DFT results

1. KPbCo2Br8 [#148]: r²SCAN+U+rVV10 states at Fermi level with spin-orbit coupling 0.64 per eV per atom
2. CuNiSe4 [#14]: DFT (r2SCAN) mean Bader charge (Cu) 0.53 e, mean Bader charge (Ni) 0.61 e, mean Bader charge (Se) -0.29 e
3. CaAu2Ga3 [#12]: DFT (r2SCAN) electrons per atom (filled shells, Au 5d) 9.6, band centre from the Fermi level (filled shells, Au 5d) -5.21 eV, electrons per atom (filled shells, Ga 4s) 1.3, band centre from the Fermi level (filled shells, Ga 4s) -6.24 eV, electrons per atom (filled shells, Ga 4p) 2.3, band centre from the Fermi level (filled shells, Ga 4p) -3.42 eV
4. rutile-type RuO2: DFT (r2SCAN) interband ε2 (3 eV) 5.9, interband ε2 (5 eV) 5.1
5. Sr2MnMoO6 [C2/c]: r²SCAN+U magnetic moment 0.00 μB per atom
6. RuBi4 [#125]: r²SCAN+rVV10 colour CIELAB (L*) 80, colour CIELAB (a*) 1, colour CIELAB (b*) -4, colour CIELAB (C*) 4
7. YRh2IrC [#123]: DFT (r2SCAN) states at the Fermi level per eV per atom of its element (Y 4d) 0.013, states at the Fermi level per eV per atom of its element (Rh 4d) 0.21, states at the Fermi level per eV per atom of its element (Ir 5d) 0.12, states at the Fermi level per eV per atom of its element (C 2p) 0.15
8. Sr4Ag2Zn [#166]: DFT (r2SCAN) permittivity at 633 nm (ε1) -7.1, permittivity at 633 nm (ε2) 4.6